According to SevenNet-0 (machine-learned potential), CSi5 [R32] (+0.5% (0001) biaxial strain) has an energy relative to the unstrained cell of 0.440 meV/atom and a mean in-plane stress, positive in tension of 0.846 GPa.

At the DFT (r2SCAN) level, FeSi-type cobalt monosilicide (ε = +2% along [111], all other strain components zero) shows an energy relative to the unstrained cell of 5.175 meV/atom and a uniaxial stress, positive in tension of 7.887 GPa.

At the DFT (r2SCAN) level, Hf5TiC2N4 [C2/m] (+1.5% (001) biaxial strain) (remark: doubtful) shows an energy relative to the unstrained cell of 9.408 meV/atom.

At the PET-OMAD-S+D3(BJ) (machine-learned potential) level, Ag2GeSTe2 [Cmc21] (+1.6% [100] uniaxial strain) shows an energy relative to the unstrained cell of 0.417 meV/atom and a uniaxial stress, positive in tension of 0.222 GPa.

According to PET-OMAD-S (machine-learned potential), Rb3Cs3Cd6AsP5 [P31m] (-2.25% uniaxial strain along [1-100]) has an energy relative to the unstrained cell of 3.218 meV/atom and a uniaxial stress, positive in tension of -1.498 GPa.

According to PET-MAD-S 1.6 (machine-learned potential), ZrTiGeSi3 [C2] (+2.4% [001] uniaxial strain) has an energy relative to the unstrained cell of 6.589 meV/atom and a uniaxial stress, positive in tension of 5.480 GPa.

According to MACE-MPA-0 (machine-learned potential), Fe5Pt2PdNi2 [P4/mmm] (+2.4% biaxial strain parallel to (100), zero out-of-plane strain) has an energy relative to the unstrained cell of 21.26 meV/atom and a mean in-plane stress, positive in tension of 10.26 GPa.

According to DFT (PBEsol), Ba2IrPtIn4 [Amm2] (+1% [010] uniaxial strain) has an energy relative to the unstrained cell of 0.584 meV/atom and a uniaxial stress, positive in tension of 0.652 GPa.

According to PET-OMat-S (machine-learned potential), HfTiCr4 [Pmma] (-4.5% [100] uniaxial strain) has an energy relative to the unstrained cell of 17.03 meV/atom and a uniaxial stress, positive in tension of -8.857 GPa.

According to PET-OMAD-S (machine-learned potential), D024 TiPt3 [P63/mmc] (+1.5% (10-10) biaxial strain) has an energy relative to the unstrained cell of 8.796 meV/atom and a mean in-plane stress, positive in tension of 6.170 GPa.

At the r²SCAN+rVV10+SOC level, Li4UO5 [I4/m] (+0.75% (001) biaxial strain) shows an energy relative to the unstrained cell of 0.581 meV/atom and a mean in-plane stress, positive in tension of 1.247 GPa.

According to MACE-MPA-0 (machine-learned potential), hexagonal tantalum disilicide (-1% [11-20] uniaxial strain) has an energy relative to the unstrained cell of 1.851 meV/atom and a uniaxial stress, positive in tension of -4.122 GPa.

At the DFT (r2SCAN) level, Mg2ZnSe2Te [I-4m2] (under +3.38% shear between [100] and [001]) shows an energy relative to the unstrained cell of 2.292 meV/atom and a shear stress of 0.793 GPa.

According to PET-OMat-S (machine-learned potential), YbScRh2Te2 [P-4m2] (-1% (001) biaxial strain) has an energy relative to the unstrained cell of 2.526 meV/atom and a mean in-plane stress, positive in tension of -1.893 GPa.

According to DFT (PBEsol), scrutinyite (lead dioxide) (ε = +1.6% along [001], all other strain components zero) has an energy relative to the unstrained cell of 1.634 meV/atom and a uniaxial stress, positive in tension of 2.825 GPa.

According to MACE-MPA-0 (machine-learned potential), HfCoNiSi2 [Cccm] (+2.4% (001) biaxial strain) has an energy relative to the unstrained cell of 15.27 meV/atom and a mean in-plane stress, positive in tension of 7.274 GPa.

At the SevenNet-0 (machine-learned potential) level, TiNb2Ru4Al [R-3m] (+2% biaxial strain parallel to (0001), zero out-of-plane strain) shows an energy relative to the unstrained cell of 16.04 meV/atom and a mean in-plane stress, positive in tension of 8.038 GPa.

According to DFT (r2SCAN), RuIr3O8 [Immm] (-3% (100) biaxial strain) (remark: doubtful) has an energy relative to the unstrained cell of 31.66 meV/atom.

At the DFT (PBEsol) level, Au5Sn [R32] (-3% biaxial strain in the (11-20) plane) (remark: doubtful) shows an energy relative to the unstrained cell of 13.56 meV/atom.

According to DFT (r2SCAN), In5GaP3Sb3 [P3m1] (ε = +2.4% along [0001], all other strain components zero) has an energy relative to the unstrained cell of 5.545 meV/atom and a uniaxial stress, positive in tension of 2.468 GPa.

According to DFT (r2SCAN), A15 Cr3Pt (+2.25% (111) biaxial strain) (remark: doubtful) has an energy relative to the unstrained cell of 9.950 meV/atom.

At the EAM (force field) level, Ti4Mo3 [C2/m] (-1.5% (100) biaxial strain) shows an energy relative to the unstrained cell of 7.032 meV/atom and a mean in-plane stress, positive in tension of -4.583 GPa.

According to SevenNet-l3i5+D3(BJ) (machine-learned potential), CdF2 [Pnma] (+2% biaxial strain in the (010) plane) has an energy relative to the unstrained cell of 3.859 meV/atom and a mean in-plane stress, positive in tension of 2.452 GPa.

According to SevenNet-0 (machine-learned potential), Cr4ZrSe8 [P-3m1] (+1.5% (0001) biaxial strain) has an energy relative to the unstrained cell of 3.103 meV/atom and a mean in-plane stress, positive in tension of 1.531 GPa.